{"formula": "NH2NH on Ru(0001) precovered with C5HF6O2 (hfac) at 1.3 per nm²", "case": "1.59 nm² cell, hfac: hexafluoroacetylacetonate", "xc": "rev-vdW-DF2", "nearest surface Ru distance from adsorbate N [Å]": 2.13, "N–H bond length in the adsorbate [Å]": 1.03, "intra-adsorbate N–N bond length [Å]": 1.45}
{"formula": "diamond-cubic Ge", "sg": "Fd-3m", "case": "Cu on Ge's site, at the measured lattice, charge 0, spin 1/2, about Cs symmetry, nucleus: Ge with 4 Ge at 2.45 to 2.46 Å, 6.17 Å from the atom with the most spin, mean of 2 alike", "xc": "DD-PBE0 on HSE06 geometries", "remark": "probably depends on the cell's size; sensitive to the k-mesh; rough, as it's sensitive to the k-mesh; the isotropic part lacks core polarization", "⁷³Ge Fermi contact hyperfine interaction [MHz]": -2.99, "anisotropic ⁷³Ge hyperfine coupling constant b (A∥ = a + 2b) [MHz]": -1.80}
{"formula": "a shorted capacitor of wurtzite Al0.67Sc0.33N (0001) between Ru(0001) electrodes", "case": "8 cation planes thick, ordered alloy with zigzag chains of the rarer cation, hcp Ru strained to fit the film, abrupt single-domain model, with 2/3 N added for each outermost cation at its top interface, polarized toward the top interface, at the interface that the polarization points away from", "xc": "r²SCAN+rVV10", "remark": "not checked against measurements", "2D density of N(film)···Ru(electrode) close contacts [per nm²]": 16.9, "minimum d(N–Ru) across the interface (film N, electrode Ru) [Å]": 2.06, "avg. contact length, film N to electrode Ru [Å]": 2.29, "2D density of Al(film)···Ru(electrode) close contacts [per nm²]": 13.3, "minimum d(Al–Ru) across the interface (film Al, electrode Ru) [Å]": 2.69, "avg. contact length, film Al to electrode Ru [Å]": 2.91}
{"formula": "an O vacancy with added S near the interface of amorphous SiO2 on amorphous InGaZnO4", "case": "3.3 Å into the amorphous InGaZnO4 from interface 1", "xc": "DFT-HSE06", "remark": "one site in one model; the passivant doesn't stay bonded at the defect; this method missed its lab check", "isotropic 33S hyperfine parameter at the most spin-polarized atom in charge state +5 [MHz]": 30.0}
{"formula": "amorphous In-Ga-Zn-O (In:Ga:Zn = 1:3:6)", "case": "metal atom (of those within 4 Å) whose 1s level changes most at interstitial H (charge +1)", "xc": "r²SCAN ΔSCF", "remark": "not checked against measurements; a learned potential made the glass; some sites include a lasting rearrangement of the glass", "1-standard-deviation spread of the Ga 2p XPS chemical shift over the 6 sites at which that atom is gallium [eV]": 0.19}
{"formula": "amorphous Ga-Zn oxide (Ga:Zn = 1:2)", "case": "Ga atom (bonded to 4 O; 3.92 Å from the defect) at an O vacancy with one H 3.9 Å away (charge -1; as H on metal; the missing O was bonded to 4 Zn; the metals nearest to the vacant site are Zn at 1.6 Å, Zn at 1.8 Å, Zn at 1.9 Å, Zn at 2.1 Å and Zn at 2.9 Å)", "xc": "LAK on r²SCAN geometries", "remark": "such values missed their lab check; a learned potential made the glass; it may ionize in a larger cell; metals trap two of the electrons, and in HSE06 such forms are almost never as stable as charge +1", "C_Q(⁷¹Ga) [MHz]": 17.2}
{"formula": "baddeleyite (zirconium oxide)", "case": "C_O-Si_Zr complex, charge -2, at a 4-fold site of O, C1 symmetry, local vibrational mode: the highest of 2, shared by the defect's Si and C", "xc": "DFT-r2SCAN", "remark": "its lab check passed, but had no case like this; the structure may be metastable in r2SCAN", "²⁸Si→³⁰Si isotope shift of the harmonic frequency for the defect's Si atom [1/cm]": -7.3, "¹²C→¹³C isotope shift of the harmonic frequency for the defect's C atom [1/cm]": -7.3, "harmonic isotopic shift on replacing ¹⁶O with ¹⁸O at a site 1.66 Å from the defect's Si [1/cm]": -3.1}
{"formula": "amorphous In-Ga oxide (In:Ga = 1:1)", "case": "Ga atom (with a share of the trapped electrons; neighbours O at 1.83, 1.85 and 1.85 Å; nearest metal In at 2.79 Å; 1.63 Å from the defect) at an O vacancy with one H 4.3 Å away (charge -1; as H on metal; the missing O was bonded to 1 In and 2 Ga; the metals nearest to the vacant site are Ga at 1.6 Å, Ga at 1.7 Å, In at 1.8 Å, Ga at 2.7 Å and Ga at 4.2 Å)", "xc": "LAK on r²SCAN geometries", "remark": "such values missed their lab check; a learned potential made the glass; metals trap two of the electrons, and in HSE06 such forms are almost never as stable as charge +1; the sign means little, as η is near 1", "C_Q(⁷¹Ga) [MHz]": 11.1, "EFG tensor asymmetry": 0.97}